With DFT-HSE06, we obtain for Li$_{i}$ in magnesium aluminate spinel in #227 a closest lithium–magnesium distance, charge state +1 of 2.04 angstrom.